Simulation summary

crystal	space group	system	method	result
calcite-type GaBO3	-	temperature: 300, grain: 20	DFT-PBEsol	κL along the c axis at room temperature from the phonon BTE with PBEsol 16.48 W/(m K)
AgCuAl2Te4	I-4	-	PBEsol, with HSE06's band energies	acoustic phonon contribution to electron resistivity (to the nearest 5%) 5 %; momentum relaxation time τm of electrons 140 fs; best-axis electron mobility from a full-matrix-element calculation 1600 cm²/(V s); thermopower magnitude at an electron density of 10¹⁸ cm⁻³ from the same model 220 uV/K; electron density-of-states effective mass (HSE06) 0.15 m0; μn in the basal plane of a hexagonal, trigonal or tetragonal structure 1600 cm²/(V s)
ZrSnO4	Cmmm	-	DFT-r2SCAN	max. principal κL (300 K, BTE, r2SCAN) 39.19 W/(m K); r2SCAN isotope effect P = (κ_pure − κ_nat)/κ_nat on the lattice thermal conductivity at room temperature 2.86 %
Ca2LaIr	Pnma	-	vdW-DF-cx	total magnetic moment per atom 0.00 μ_B/atom